First-principles data

TASK run on Ga_Si near the Si₃N₄/GaN heterointerface on the polar faces, 5.0 Å into the amorphous Si3N4 from interface 2, the N face, (000-1), of GaN against Si3N4, at a site bonded to 4 N (remark: one site in one model; the same calculation in HSE06 missed its lab check) finished: thermodynamic charge transition level ε(0/-1) referenced to the GaN valence band maximum = 1.78 eV
HISS run on C on Ga's site with added H near the interface of Al2O3 on GaN(0001), 3.3 Å into the GaN from interface 1, the Ga face, (0001), of GaN against Al2O3 (remark: one site in one model; one charge is only metastable; the passivant doesn't stay bonded at the defect; includes a wider rearrangement of the stack; involves a charge at which the stack's own anions bond to each other; the same calculation in HSE06 missed its lab check) finished: thermodynamic charge transition level ε(+5/+4) referenced to the GaN valence band maximum = -0.07 eV
HISS run on Se substituted for the threefold-coordinated N of a dangling bond backed by three Ga, near the interface of SiO₂ with the polar faces of GaN, 1.0 Å into the GaN from interface 2, the N face, (000-1), of GaN against SiO2 (remark: one site in one model; a metastable level in HSE06; the same calculation in HSE06 missed its lab check) finished: thermodynamic charge transition level ε(+1/0) referenced to the GaN valence band maximum = 0.34 eV
HISS run on Ga dangling bond (backed by three N) with added SH near the interface of Al2SiO5 on GaN(0001), 0.8 Å into the GaN from interface 1, the Ga face, (0001), of GaN against Al2SiO5 (remark: one site in one model; a metastable level in HSE06; a lower structure may be missing; the passivant also bonds to other atoms; a nearby site is lower; a lower state of another sort isn't counted; includes a wider rearrangement of the stack; its depth differs with its charge; the same calculation in HSE06 missed its lab check) finished: thermodynamic charge transition level ε(+2/+1) referenced to the GaN valence band maximum = 3.39 eV